First-principles data

At the r²SCAN level, LaAlGe2 in P-3m1 shows a nearest neighbours (Ge–Ge) of 2.50 Å, a nearest neighbours (Al–Ge) of 2.57 Å and a nearest neighbours (La–Ge) of 3.18 Å. At the HSE06 level, CuMg4O5 in C2/m, #12 shows a sizes of the largest moments within atomic spheres (Cu) of 0.72 μB. At the r²SCAN level, YZnPO in R-3m, #166 shows a field gradient Vzz (P) of 0.78 ×10²¹ V/m², a field gradient's asymmetry (P) of 0.00, a field gradient Vzz (O) of -1.83 ×10²¹ V/m², a field gradient's asymmetry (O) of 0.00, a quadrupole coupling size (O) of 1.14 MHz and a highest NQR line (O) of 0.341 MHz. At the r²SCAN level, Y12Co6Te in Im-3, #204 shows a field gradient Vzz (Y) of -6.74 ×10²¹ V/m², a field gradient's asymmetry (Y) of 0.62, a field gradient Vzz (Co) of -5.89 ×10²¹ V/m², a field gradient's asymmetry (Co) of 0.93, a quadrupole coupling size (Co) of 59.9 MHz and a highest NQR line (Co) of 11.6 MHz.